Computed values

1. amorphous InGaZnO<sub>4</sub> generated with a cooling rate of 270 K/ps, Zn atom (bonded to 4 O; 3.80 Å from the defect) at an O vacancy with one H 4.0 Å away (charge -1; as H on metal; the missing O was bonded to 2 In and 1 Ga; the metals nearest to the vacant site are Zn at 1.7 Å, In at 2.0 Å, In at 2.5 Å, Zn at 3.0 Å and Ga at 3.5 Å): r2SCAN (remark: not checked against measurements; a learned potential made the glass; it may ionize in a larger cell; metals trap two of the electrons, and in HSE06 such forms are almost never as stable as charge +1; without the cell's charged background, about 0.2 eV higher per unit of positive charge; with the core hole its sign may differ) Zn 1s BE shift (initial state only) vs. mean Zn BE of the defect-free film 0.06 eV, initial-state ΔBE(Zn 1s) vs. the same atom without the defect 0.05 eV
2. amorphous mixed oxide of indium, gallium and zinc in the atomic proportions 5:1:6, Zn atom (neighbours O at 1.94, 2.00 and 2.01 Å; H at 1.66 Å; nearest metal Zn at 2.95 Å; 1.66 Å from the defect) at interstitial H (charge -1; as H on metal; nearest metals Zn at 1.7 Å, Zn at 1.8 Å, Zn at 2.9 Å, Zn at 2.9 Å and In at 3.1 Å): r2SCAN (remark: not checked against measurements; a learned potential made the glass; usually not the lowest form at this charge; without the cell's charged background, about 0.2 eV higher per unit of positive charge; with the core hole its sign may differ) Zn 1s BE shift (initial state only) vs. mean Zn BE of the defect-free film 0.31 eV, initial-state ΔBE(Zn 1s) vs. the same atom without the defect 0.22 eV
3. amorphous In-Ga-Zn oxide (In:Ga:Zn = 2:1:3), Zn atom (bonded to 4 O; 2.73 Å from the defect) at an O vacancy (charge +2; the missing O was bonded to 2 Ga and 1 Zn; nearest metals Ga at 1.4 Å, Zn at 2.2 Å, Ga at 2.5 Å, Zn at 2.7 Å and Zn at 2.8 Å): r2SCAN (remark: not checked against measurements; a learned potential made the glass; includes a lasting rearrangement of the glass; without the cell's charged background, about 0.2 eV higher per unit of positive charge; with the core hole its sign may differ) Zn 1s BE shift (initial state only) vs. mean Zn BE of the defect-free film 0.18 eV, initial-state ΔBE(Zn 1s) vs. the same atom without the defect 0.14 eV
4. amorphous Ga-Zn oxide (Ga:Zn = 1:5), Zn atom (with a share of the trapped electrons; neighbours O at 1.89 and 1.93 Å; nearest metal Ga at 2.45 Å; 1.57 Å from the defect) at an O vacancy (charge 0; the missing O was bonded to 1 Ga and 2 Zn; nearest metals Zn at 1.6 Å, Zn at 1.6 Å, Ga at 1.6 Å, Zn at 3.2 Å and Zn at 3.4 Å): r2SCAN (remark: not checked against measurements; a learned potential made the glass; with the core hole its sign may differ) Zn 1s BE shift (initial state only) vs. mean Zn BE of the defect-free film 0.99 eV, initial-state ΔBE(Zn 1s) vs. the same atom without the defect 1.02 eV